Calculated properties

Q: What does r2SCAN give for the F-W pair (F(i)–W(In)) in monoclinic InGaZnO4 (space group P2/m, #10) (ordered cation arrangement, at the In site with 6 O nearest neighbours, mean distance 2.19 Å, net magnetization 0 μB in charge state +2 and 1 μB in charge state +1, metastable structure in charge state +1) (remark: from an extrapolated curve; such barriers missed their lab check, and real ones can be far lower)?
A: The Marcus-theory energy barrier to electron capture, initial charge +2 is 0.11 eV and the Marcus activation energy for hole capture by the defect in charge state +1 is 0.12 eV.

Q: What does HSE06-D3//r2SCAN+rVV10 give for ZrCl4 on OH/H-terminated AlN(10-10), one OH per top Al and one H per top N (undissociated, 1.08 molecules/nm²) (remark: not checked against measurements; the surface is metastable, as it has a lower form)?
A: The E_ads (negative for stable adsorption) is -2.54 eV.

Task: estimate the TASK on r2SCAN geometries result for 4H-SiC (P63mc) with Be on 2.78% of the C sites (1.3×10²¹ cm⁻³) (periodic array of neutral dopants, site beside 4 Si (quasi-cubic), at the undoped r2SCAN lattice, site symmetry 3m, no spin-orbit coupling) (remark: not checked against measurements; another form is close in energy, and other methods may prefer it).
Answer: unfolded valence-band group velocity relative to the undoped host at the one-hole-per-dopant Fermi level 0.96, fraction of spectral weight preserved in the unfolded valence band at the energy that one hole per impurity atom would reach 72 %, valence-band weight on Be at the depth one hole per dopant would empty the band to 0.6 % and valence-band character on the replaced host atom in the undoped crystal at the one-hole-per-dopant Fermi level 2.0 %

Q: What does LC-ωPBE-D3(BJ)/SMD//B3LYP-D4 give for the aqueous cleavage of the Si-O bond of Si(OSi(OH)3)F2-OSi(OH)3 (a cluster model of SiO2) by acid hydrolysis with H3O⁺ (3 additional explicit H₂O, etchant at 1 mol L⁻¹, associative reaction path) (remark: this method missed its lab check; probably too high, as the hydronium must stay beside the bond)?
A: The Gibbs energy of activation at 25 °C taken as the largest increase from the reactants or any preceding minimum is 78.1 kJ mol⁻¹ and the log10 k (Eyring, per bond, k in s⁻¹, 25 °C, 1 M etchant) is -0.9.

Q: What does r2SCAN+rVV10 give for the etch step (*O)3SiF + H2O(g) → (*O)2SiF(OH) + *OH (H2O breaking the Si-O back bond; biaxially strained by -2%) on α-cristobalite SiO2(101) surface with 4.9 single silanols/nm² (1.57 nm² slab model) (remark: charges from the smooth valence density)?
A: The total Bader charge Q of the gas-derived atoms in the TS structure is -0.06 e and the total QTAIM charge of the gas-derived atoms with the reaction products adsorbed is -0.12 e.

Task: estimate the ωB97M-V//ωB97X-D3(BJ) result for the gas-phase ion-pair formation e⁻ + ReO(NMe2) → ReO⁻ + NMe2⁺ (rearranged) + e⁻ (remark: not checked against measurements).
Answer: minimum energy thermochemically required for the reaction at 0 K 8.02 eV

Q: What does HSE06 give for an N vacancy near the interface of SiO2 on the polar faces of GaN (0.7 Å into the GaN from interface 2, the N face, (000-1), of GaN against SiO2, at a site bonded to 3 Ga + 1 Si) (remark: one site in one model; a metastable level; the defect moves or rebonds away from this site; this method missed its lab check)?
A: The trap energy ET − EV for the +2/+1 transition, with respect to the GaN valence band is 0.30 eV, the Ec − E(+2/+1), GaN is 2.91 eV, the +2/+1 trap level above the valence band edge of amorphous SiO2 is 1.36 eV and the trap level (+2/+1) below EC of a-SiO2 is 6.11 eV.

Task: estimate the r2SCAN result for Zn on Al's site at the Sb core of the 30° Shockley partial in AlSb (space group F-43m) (Burgers vector 1/6⟨112⟩, line along ⟨110⟩, glide plane (111), core structure: glide set, with its core atoms paired along the line, one defect per 17.5 Å of line).
Answer: shortest interatomic distance from Zn in the bulk crystal (charge state -1) 2.64 Å and Löwdin charge of Zn in the bulk, charge state -1 1.17 e

Task: estimate the LDA result for polar orthorhombic (Pca21) HfO2 with Y on 12.5% of the cation sites and W on 6.25% of the cation sites (stress-free, one quasi-random Hf26Y4W2O64 cell, uniform polarization reversal through the tetragonal structure) (remark: not checked against measurements; probably an upper bound).
Answer: ferroelectric switching barrier 42.0 meV per formula unit

Q: What does r2SCAN give for an O atom (bonded to 1 Ga and 2 Zn; 2.98 Å from the defect) at an O vacancy with one H 2.9 Å away (charge -1; as H on metal; the missing O was bonded to 3 Ga; the metals nearest to the vacant site are Ga at 1.6 Å, Ga at 1.6 Å, Ga at 2.1 Å, Ga at 3.4 Å and Ga at 3.4 Å) in gallium zinc oxide (amorphous, 5 Ga per 1 Zn) (remark: not checked against measurements; a learned potential made the glass; metals trap two of the electrons; without the cell's charged background, about 0.2 eV higher per unit of positive charge; with the core hole its sign may differ)?
A: The initial-state O 1s binding energy relative to the average for oxygen in the defect-free film is -0.65 eV and the initial-state O 1s core-level shift (CLS) from the same atom's binding energy in the pristine structure is -0.29 eV.

Q: What does transition-state theory with Eckart tunneling on ωB97M-V//ωB97X-D3(BJ) give for the exchange reaction SiBr4(g) + Ga(CH3)3(g) → SiBr3CH3(g) + Ga(CH3)2Br(g) (remark: not checked against measurements)?
A: The log10(k∞/cm³ molecule⁻¹ s⁻¹) at 100 °C is -30.4, the log10(k∞/cm³ molecule⁻¹ s⁻¹) at 200 °C is -27.1, the log10(k∞/cm³ molecule⁻¹ s⁻¹) at 300 °C is -25.0 and the log10(k∞/cm³ molecule⁻¹ s⁻¹) at 400 °C is -23.4.

Task: estimate the RPBE//rev-vdW-DF2 result for the reaction AlHCl2* → AlHCl* + Cl* on Al/Cu-terminated θ-CuAl2(101) (remark: this method puts whole depositions too far uphill).
Answer: reaction energy E_rxn, non-interacting separate adsorbates -0.10 eV

Q: What does rev-vdW-DF2 give for an ordered monolayer of the silanetriol C4H12O3Si (O-H* + R-Si(OH)3 → O-Si(OH)2R* + H2O, R = butyl) on hydroxylated rutile SnO2(110), with 4.7 terminal OH and 4.7 bridging OH per nm² (coverage 3.11 molecules nm⁻², 2 per surface cell) (remark: sensitive to the slab's thickness; the silanes aren't cross-linked; includes a rearrangement of the surface)?
A: The count of tail torsion angles in the gauche state is 0 per cell, the mean molecule–substrate bond count is 1 per molecule and the avg. bond length, adsorbate Si to substrate O is 1.65 Å.

Q: What does r2SCAN give for Rh diffusion by exchange with a vacancy in hexagonal Ti2AlC (space group P63/mmc, #194) (Al-site substitutional–vacancy pair, vacancy also on the Al site)?
A: The magnetic moment of Rh at the transition state is 0.02 μ_B, the relaxation volume at the saddle point is -1.7 Å³, the nearest rhodium-aluminum distance at the transition state is 2.56 Å and the nearest rhodium-titanium distance at the transition state is 2.71 Å.

Q: What does harmonic transition-state theory on rev-vdW-DF2 give for Si2H6* + Cl* → SiH3SiH2* + HCl* on Si-terminated TaSi2(10-12) with a Cl precoverage of 9.2 per nm² (lateral cell area: 1.53 nm²) (remark: this method missed its lab check on clean surfaces' barriers; the surface itself rearranges; the layer rearranges into a higher form than its reference, and a lower one may exist; the layer has a lower arrangement that the search missed; the barrier may be too high, as the path starts above the reactants' lowest state; may include a further rebuilding of the surface; the layer is metastable)?
A: The log10 of the reverse reaction rate per site in s⁻¹ at unit coverages and 300 °C is -6.2.

Q: What does rev-vdW-DF2//r2SCAN+rVV10 give for the reaction Zn(C2H5)2(g) → ZnC2H5* + C2H5* (dissociative adsorption; ZnC2H5 goes to the As atom and C2H5 to the In atom) at a threefold atom at the trench's edge and the dimer atom that it bears (bare In and bare As) on clean InAs(001)(2×4)-β2 (lateral cell area of 2.96 nm²) (remark: not checked against measurements)?
A: The adsorption energy prior to reaction, negative for binding is -0.79 eV and the E(product) − E(separated reactants) is -0.96 eV.